First-principles data

CdMg2O3 in Cc
functional: r2SCAN
remark: signs depend on the cell's orientation
piezoelectric strain coefficient (d31): 3.3 pC/N
piezoelectric strain coefficient (d32): 3.6 pC/N
piezoelectric strain coefficient (d33): -7.4 pC/N
piezoelectric strain coefficient (d35): -1.2 pC/N

Sr3CaSn4O12 in Pm
functional: r2SCAN
remark: signs depend on the cell's orientation
piezoelectric strain coefficient (d11): -0.9 pC/N
piezoelectric strain coefficient (d12): 1.0 pC/N
piezoelectric strain coefficient (d13): -0.1 pC/N
piezoelectric strain coefficient (d15): -1.1 pC/N
piezoelectric strain coefficient (d24): -1.5 pC/N
piezoelectric strain coefficient (d26): -1.3 pC/N